{"formula": "monoclinic ordered SrAl0.5In0.5", "sg": "Cm, #8", "xc": "PET-OMat-S (machine-learned potential)", "remark": "doubtful: the cell and its end members may not have kept one structure", "ΔH_mix relative to SrAl (R-3m) and SrIn (R-3m) [meV atom⁻¹]": 32.74}